Computed values

crystal & system & method & remark & result \\
\hline
bare Si(100) slab with p(2×2) dimer buckling & surface Si atom (bonded to 3 Si, and to O of the adsorbate; 0.3 Å below the adsorbate-free surface's top heavy atom) beside reacted CF3COOH (split into C2F3O2 (on Si) and H (on Si)), adsorbed at an areal density of 0.85/nm² & HSE06 ΔSCF on r2SCAN+rVV10 geometries & other products may be lower & core-level Si 2p3/2 binding energy (from the vacuum level of the adsorbate-free surface, calibrated to one measured line) 105.26 eV; core-level Si 2p3/2 binding-energy shift (relative to the substrate's own line) 0.97 eV \\
surface-hydroxylated m-HfO2(-111) (2.3 OH_t and 2.3 OH_br per nm²) & Si atom (in C4H12NSi; bonded to N and 2 C, and to O of the surface) of the adsorbed product of the step O-H* + SiMe2(NMe2)2 → O-SiMe2(NMe2)* + HNMe2, adsorbed at an areal density of 0.76/nm² & PBEsol ΔSCF on r2SCAN+rVV10 geometries & its lab check passed, but had no case like this; the product may have lower forms & core-level Si 2p3/2 binding energy (from the vacuum level of the adsorbate-free surface, calibrated to one measured line) 105.94 eV \\
α-cristobalite SiO2(101) surface with 2.4 OSi(CH3)3 and 2.4 OH groups per nm² & surface Si atom (bonded to O and 2 C, and to F of the adsorbate; 1.5 Å below the adsorbate-free surface's top heavy atom) beside reacted XeF2 (split into Xe (with no bond to the surface), F (on Si) and CH3F (with CH3 from the slab, with no bond to the surface)), adsorbed at an areal density of 0.61/nm² & r2SCAN ΔSCF on r2SCAN+rVV10 geometries & its lab check passed, but had no case like this; one of several forms of this termination; other products may be lower & core-level Si 2p3/2 binding energy (from the vacuum level of the adsorbate-free surface, calibrated to one measured line) 106.91 eV; core-level Si 2p3/2 binding-energy shift (relative to the substrate's own line) -0.94 eV; initial-state part of the Si 2p3/2 shift (relative to the substrate's own line) -0.92 eV; final-state (screening) part of the Si 2p3/2 shift (relative to the substrate's own line) -0.02 eV \\
β-Si3N4(0001) with 6.0 NH2 and 6.0 NH per nm² & surface Si atom (bonded to 4 N; 1.4 Å below the surface's top heavy atom; one of 9 alike) & HSE06 ΔSCF on r2SCAN+rVV10 geometries & its lab check passed, but had no case like this & core-level Si 2p3/2 binding energy (from the vacuum level, calibrated to one measured line) 104.84 eV; core-level Si 2p3/2 binding-energy shift (relative to the substrate's own line) 0.16 eV \\
clean Ru(0001) surface & Si atom (in C3H9Si; bonded to 3 C, and to Ru of the surface) of the adsorbed product of the step SiMe3(NMe2) → SiMe3* + NMe2*, adsorbed at an areal density of 0.99/nm² & RPBE ΔSCF on r2SCAN+rVV10 geometries & its lab check passed, but had no case like this; the product may have lower forms & core-level Si 2p3/2 binding energy (from the Fermi level, calibrated to one measured line) 99.08 eV \\
bare NiSi(010), in the setting Pnma, whose b is the shortest axis & surface Si atom (bonded to 4 Ni and Si, and to C of the adsorbate; level with the adsorbate-free surface's top heavy atom; one of 3 alike) beside intact adsorbed benzene, coverage 0.89 per nm² & r2SCAN ΔSCF on r2SCAN+rVV10 geometries & its lab check passed, but had no case like this; the thin slab distorts; the surface is metastable, as it has a lower form & core-level Si 2p3/2 binding energy (from the Fermi level, calibrated to one measured line) 99.56 eV; core-level Si 2p3/2 binding-energy shift (relative to the substrate's own line) 0.00 eV; initial-state part of the Si 2p3/2 shift (relative to the substrate's own line) -0.01 eV; final-state (screening) part of the Si 2p3/2 shift (relative to the substrate's own line) 0.01 eV \\
Si-terminated bare CoSi2(111) surface (outermost trilayer Si-Co-Si) & surface Si atom (bonded to 3 Co and 2 Si, and to C and Mg of the adsorbate; level with the adsorbate-free surface's top heavy atom) beside intact adsorbed MgCp2, adsorbed at an areal density of 0.91/nm² & RPBE ΔSCF on r2SCAN+rVV10 geometries & its lab check passed, but had no case like this; partly dissociated, with a bond stretched by over 18% & core-level Si 2p3/2 binding energy (from the Fermi level, calibrated to one measured line) 99.37 eV; core-level Si 2p3/2 binding-energy shift (relative to the substrate's own line) -0.13 eV \\
a-InGaZnO4 functionalized with OH at 6.9 groups/nm² & Si atom (in Cl3Si; bonded to 3 Cl, and to O of the surface) of reacted SiCl4 (split into Cl3Si (on O) and Cl (on Ga)), adsorbed at an areal density of 0.86/nm² & HSE06 ΔSCF on r2SCAN+rVV10 geometries & its lab check passed, but had no case like this; one small patch, and a learned potential made the glass; the surface is metastable, as it has a lower form; other products may be lower & core-level Si 2p3/2 binding energy (from the vacuum level of the adsorbate-free surface, calibrated to one measured line) 108.46 eV \\
monoclinic ZrO2(-111) hydroxylated to 4.5 bridged OH groups/nm² & Si atom (bonded to N and 3 C; one of 2 alike) of intact adsorbed SiMe3(NHSiMe3), adsorbed at an areal density of 0.75/nm² & HSE06 ΔSCF on r2SCAN+rVV10 geometries & its lab check passed, but had no case like this; a bond of the surface opens & core-level Si 2p3/2 binding energy (from the vacuum level of the adsorbate-free surface, calibrated to one measured line) 105.64 eV \\
clean (0001)-oriented α-Al2O3 surface & Si atom (in C3H9Si; bonded to 3 C, and to O of the surface) of the adsorbed product of the step SiMe3Cl → SiMe3* + Cl*, adsorbed at an areal density of 0.73/nm² & HSE06 ΔSCF on r2SCAN+rVV10 geometries & its lab check passed, but had no case like this; the product may have lower forms & core-level Si 2p3/2 binding energy (from the vacuum level of the adsorbate-free surface, calibrated to one measured line) 105.92 eV \\